DFT results

When HfTi2N3 (Immm) is calculated with revPBE, the density of states N(E) averaged over approximately E_F ± 0.4 eV is 0.418 states/eV per atom.
We ran r2SCAN meta-GGA on NbPSe (C2/m, monoclinic) (remark: doubtful: the average over energy may be far from the value at the Fermi level itself, and can even change the other way) and found that its density of states N(E) averaged over approximately E_F ± 0.4 eV is 0.441 states/eV per atom.
When a neutral Ga-on-Mn antisite in MnGa4 (Im-3m) (30-atom cell) is calculated with DFT (PBEsol), the density of states N(E) averaged over approximately E_F ± 0.4 eV is 0.424 states/eV per atom, the spin polarization near the Fermi level is 8.12 %, the total magnetic moment per cell is 1.951 μ_B and the largest local magnetic moment (spin contribution) is 1.012 μ_B.
We ran DFT (PBEsol) on the point defect Ag(Au) (next to 1 Au, 4 Cu and 5 In) in Au3CuIn2 (P4mm, tetragonal) (sublattice concentration 1/12) and found that its density of states N(E) averaged over approximately E_F ± 0.4 eV is 0.308 states/eV per atom.